First-principles data

1. Y2CoAl (P4/mmm, #123), (110) surface, 4.8 Å slab: r2SCAN mean distance to the nearest neighbour 2.667 Å, distance between the film's outermost nuclei 2.878 Å, shortest distance between two atoms 2.544 Å
2. Au2AlGaS4 (I222): PET-OMat-S+D3(BJ) (machine-learned potential) bulk modulus 31 GPa
3. Rh4Cu5 (I4/mmm, #139), neutral interstitial nitrogen atom, supercell size: 27 atoms: r2SCAN largest shift of a host atom 0.115 Å
4. pyrochlore Lu2Ge2O7 (Fd-3m, #227), aluminum on the germanium site, substitution level 1/8: r2SCAN+D3(BJ)-ATM+SOC substitution energy -1.4 eV